DFT results

Task: estimate the r²SCAN result for In2Y9La [P4/mmm, no. 123].
Answer: Drude plasma energy ħΩ_p 1.40 eV, rms band velocity at the Fermi level 1.76 ×10⁵ m/s, product of resistivity and mean free path 47.7 ×10⁻¹⁶ Ω m², lowest plasma frequency ωp 1.33 eV, ωp,max 1.44 eV and resistivity × MFP along the best axis 46.6 ×10⁻¹⁶ Ω m²

Task: estimate the HSE result for CuDy2B8O16 [P2_1/c, no. 14] (remark: 4f moments left out).
Answer: maximum magnitude of the atomic-sphere moment μ(Cu) 0.78 μ_B

Task: estimate the r2SCAN with spin–orbit coupling result for ordered Cs0.5Na0.5C [Pbcm, no. 57].
Answer: r²SCAN bandgap including SOC 3.63 eV

Task: estimate the r²SCAN result for V8C3N2 [C2/m].
Answer: electronic DOS at the Fermi energy 0.66 per eV per atom

Q: What does HSE give for Bi4Pd3CaSr2 [P-4m2, no. 115]?
A: The computed bandgap energy is 0.00 eV.

Q: What does r²SCAN give for BiYO3 [R-3, no. 148]?
A: The first-neighbor distance r(Bi–O) is 2.24 angstrom and the first-neighbor distance r(Y–O) is 2.24 angstrom.

Task: estimate the r²SCAN result for TaBa2O3N [Cmcm, no. 63].
Answer: energy spacing of the two uppermost valence bands 0.84 eV

Q: What does r2SCAN+rVV10 give for Ag2Te3Se4 [C2/c]?
A: The volume is 27.7 Å3/atom.

Q: What does r²SCAN give for Rh2NdP2 [P4/nmm, no. 129]?
A: The absorption cross section per particle volume (C_abs/V) for a small sphere immersed in water, 400 to 700 nm is 15 μm²/μm³ and the absorption cross section per particle volume (C_abs/V) for a small sphere immersed in water, 700 to 1350 nm is 6.4 μm²/μm³.

Task: estimate the r²SCAN result for Ca2CuAu2 [Immm].
Answer: energy width ΔE of the hyperbolic window 0.00 eV and average interband ε₂ between 800 and 2500 nm 33

Q: What does r²SCAN give for Al3AuPd2 [P4/mmm, no. 123]?
A: The real part of the dielectric constant at a wavelength of 633 nm is -2.1 and the absorptive part ε2 of the complex permittivity for 633 nm light is 14.

Q: What does r2SCAN+rVV10 give for C5H5ClNO4Re [P2_1/c, no. 14]?
A: The C 2p orbital occupancy per atom is 2.7, the barycentre of the filled part of the C 2p band referenced to the valence band edge Ev is -4.56 eV, the O 2p orbital occupancy per atom is 4.7, the barycentre of the filled part of the O 2p band referenced to the valence band edge Ev is -1.96 eV, the Cl 3p orbital occupancy per atom is 5.0 and the barycentre of the filled part of the Cl 3p band referenced to the valence band edge Ev is -2.61 eV.

Q: What does r²SCAN give for In4Y3La4 [Immm, no. 71]?
A: The volume is 31.3 Å3/atom.

Q: What does r2SCAN+rVV10 shifted to the HSE06 gap give for PuCdNa2Se4 [P2/m, no. 10]?
A: The n at 589 nm along the indicatrix axis 31° from the crystallographic c axis is 2.50, the real part of the refractive index at 589 nm with the electric field 12° off the a axis is 2.72 and the refractive index for 589 nm light polarised parallel to the b-axis is 2.74.

Q: What does r²SCAN give for AlW5V6 [Cmmm, no. 65]?
A: The reflectance at a wavelength of 450 nm is 53 %, the reflectance at a wavelength of 550 nm is 56 %, the reflectance at a wavelength of 633 nm is 59 % and the reflectance at a wavelength of 650 nm is 60 %.

Q: What does r²SCAN give for PbCmV2O8 [I-4m2, no. 119]?
A: The site-resolved magnetic moment (Pb) is -0.14 μ_B and the magnetic moment per Cm site is 6.33 μ_B.